crystal & symmetry & system & method & remark & result & experiment \\
\hline
CsMnCoCl6 & P312 & - & HSE06 & - & ΔH_f -1.4 eV atom⁻¹ & - \\
LaCoGe & I41md & - & SevenNet-l3i5 (machine-learned potential) & without LO-TO splitting & top zone-centre optical mode 218 cm-1 & - \\
indium monosulfide & Pnnm & under +2.25% shear between [010] and [100] & r2SCANh & - & calculated band gap E_g 2.3 eV & unstrained InS (β, orthorhombic, Pnnm): band gap 2.07 eV (indirect) \\
B4P3Bi & I-42m & - & r2SCAN+D4 & doubtful: it includes the strain energy of another functional's geometry & ΔH_f -0.1 eV atom⁻¹ & - \\